{"compound": "amorphous silicon oxycarbide with 9% C and no H (modelled as Si42C10O64)", "system": "one CH4 molecule, at one cell's bottleneck, in a ring of 9 Si and 9 O atoms, centred 2.44 Å from the nearest atom of the undisturbed glass, closest contact H to O 2.21 Å", "method": "PBE0-D3(BJ) on r²SCAN+rVV10 geometries", "remark": "not checked against measurements; the glass is a bond-switching model", "barrier to permeation (highest point of the easiest path through the glass, relative to the free gas) [eV]": 0.57, "barrier to diffusion (highest point of the easiest path through the glass, relative to the lowest site) [eV]": 0.93}
{"compound": "a-SiO₂ (normal density, bond-switching model)", "system": "one triplet O2 molecule, at one cell's bottleneck, in a ring of 9 Si and 9 O atoms, centred 1.98 Å from the nearest atom of the undisturbed glass, closest contact O to O 2.49 Å", "method": "PBE0-D3(BJ) on r²SCAN+rVV10 geometries", "remark": "the same calculation in r2SCAN+rVV10 missed its lab check on average over such films; the glass is a bond-switching model; the search can miss sites where the gas takes an electron or reacts", "barrier to permeation (highest point of the easiest path through the glass, relative to the free gas) [eV]": 0.88, "barrier to diffusion (highest point of the easiest path through the glass, relative to the lowest site) [eV]": 1.09}
{"compound": "a-SiOCN (11 at.% H, Si₄₀O₄₀N₁₈C₁₀H₁₄ supercell)", "system": "one CO molecule, at one cell's bottleneck, in a ring of 9 Si, 2 C, 4 N and 3 O atoms, centred 1.94 Å from the nearest atom of the undisturbed glass, closest contact C to H 2.32 Å", "method": "rev-vdW-DF2 on r²SCAN+rVV10 geometries", "remark": "not checked against measurements; the glass is a bond-switching model; for the intact gas, which may also react with the glass", "barrier to permeation (highest point of the easiest path through the glass, relative to the free gas) [eV]": 1.10, "barrier to diffusion (highest point of the easiest path through the glass, relative to the lowest site) [eV]": 1.49}
{"compound": "phosphosilicate glass (PSG) with P:Si = 1:8 (Si₃₂P₄O₇₄ model)", "system": "one Ar atom, at one cell's bottleneck, in a ring of 7 Si, 2 P and 9 O atoms, centred 1.83 Å from the nearest atom of the undisturbed glass, closest contact Ar to O 2.58 Å", "method": "r²SCAN on r²SCAN+rVV10 geometries", "remark": "not checked against measurements; the glass is a bond-switching model", "barrier to permeation (highest point of the easiest path through the glass, relative to the free gas) [eV]": 1.58, "barrier to diffusion (highest point of the easiest path through the glass, relative to the lowest site) [eV]": 1.62}